First-principles data

crystal; case; theory; remark; Fe 2p3/2 XPS shift due to initial-state effects, relative to Fe with 5 bonded C neighbors in Fe(CO)₅ vapor [eV]
hydroxylated (1̄11) face of monoclinic-phase HfO₂ bearing 2.3 terminal and 2.3 bridging OH groups per square nanometer; "Fe atom (in C4FeO4; bonded to 4 C, and to O of the surface) of the adsorbed product of the step Fe(CO)5 → Fe(CO)4* + CO, coverage 0.76 per nm²"; r²SCAN ΔSCF on r²SCAN+rVV10 geometries; "not checked against measurements; the product may have lower forms; less sure for a transition metal in a compound"; -0.51